Simulation summary

InGaZnO4 quenched into the amorphous state at 270 K ps⁻¹, Ga atom (bonded to 4 O; 3.41 Å from the defect) at interstitial H (charge -1; as a hydroxyl; nearest metals Zn at 2.5 Å, Ga at 2.8 Å, In at 2.9 Å, Zn at 3.0 Å and Ga at 3.1 Å)
functional: HSE06 on r2SCAN geometries
remark: such values missed their lab check; a learned potential made the glass; metals trap two of the electrons, and in HSE06 such forms are almost never as stable as charge +1; includes a lasting rearrangement of the glass
quadrupole coupling C_Q of ⁷¹Ga: 28.5 MHz